{"formula": "TaGeSi", "sg": "I4mm", "xc": "DFT-PBE", "remark": "doubtful: it includes the strain energy of another functional's geometry", "enthalpy of formation [eV per atom]": -0.26}
{"formula": "CaCo2Ge2", "sg": "I4/mmm", "xc": "MACE-MPA-0 (machine-learned potential)", "enthalpy of formation [eV per atom]": -0.47}